DFT results

crystal; system; theory; remark; result
step from cyclo[C(CHC)CH(O)CHCCHCH]* and O* (initial state) to cyclo[C(CHC)CH(O)CHCCCH]* and OH* (final state) on the Ru(101̄1) facet; -; rev-vdW-DF2; not checked against measurements; reaction energy (each species adsorbed separately) 0.60 eV
the reaction Mo(cyclo[C(CH2)CHCHCHCHCH])(PhMe)* → Mo(PhMe)* + cyclo[C(CH2)CHCHCHCHCH]* on Mo(110); -; r²SCAN+rVV10//rev-vdW-DF2; this method puts whole depositions too far uphill; reaction energy (each species adsorbed separately) -0.54 eV
reaction Rh(acac)* + O* → Rh(CH3C(O)CHC(CH2)O)* + OH* on Rh(111); acac: acetylacetonate; RPBE//rev-vdW-DF2; this method puts whole depositions too far uphill; reaction energy (each species adsorbed separately) 0.14 eV
Zn(C₂H₅)F* dissociation to Zn(C₂H₅)* + F* at the (110) surface of tungsten; -; RPBE//rev-vdW-DF2; "this method puts whole depositions too far uphill; an adsorbate has partly split"; reaction energy (each species adsorbed separately) -0.10 eV
non-crystalline SiO₂ with 4.1 surface OH groups per square nanometer; "reaction O-H* + Mo(NMe2)4 → O-Mo(NMe2)3* + HNMe2 (Mo(NMe2)4 = tetrakis(dimethylamido)molybdenum) at a full inhibitor layer of (dimethylamino)trimethylsilane (bound by SiMe3(NMe2) + H* → SiC3H9* + C2H7N; 2.8 per nm²), less one molecule per cell,, 1.45 nm² surface unit cell"; optB88-vdW//r²SCAN+rVV10; "not checked against measurements; one patch of a glass that a learned potential made; the slab has a lower form"; reaction energy (from the separated reactants to the separated products) -0.41 eV
CH₂CHOH* dissociation to CH₂COH* + H* at the (111) surface of iridium; -; rev-vdW-DF2; not checked against measurements; reaction energy (each species adsorbed separately) -0.34 eV